DFT results

HSE gives a substitutional magnesium impurity at the thallium site in rhombohedral TlSnBr3 (R3c) (1 out of 6) (remark: doubtful: the moment doesn't fit the electron count, so bands are partly filled on this k-mesh) a calculated widest gap near the Fermi level of 1.748 eV, a calculated gap between filled and empty levels of 0.000 eV, a net spin moment of the cell of 0.500 μB and a largest spin moment on one atom of 0.065 μB.